First-principles data

With ωB97X-D3(BJ), we obtain for gaseous Mo(NtBu)2(NH2)⁺ (singlet, cation of: amidobis(tert-butylimido)molybdenum) a minimum Mo–N distance between central atom and ligand of 1.703 Å, a largest Mo–N separation between centre and ligand of 1.912 Å, a smallest angle subtended at molybdenum by two bonded nitrogen atoms of 105 degrees and a widest angle at molybdenum between two Mo–N bonds of 111 degrees. Calculations on antimony replacing aluminum at the intrinsic stacking fault on the (111) plane in aluminium (space group #225) with r2SCAN (VASP) yield a relaxation volume Ω_rel in the bulk-like region distant from the fault of 12.1 Å^3.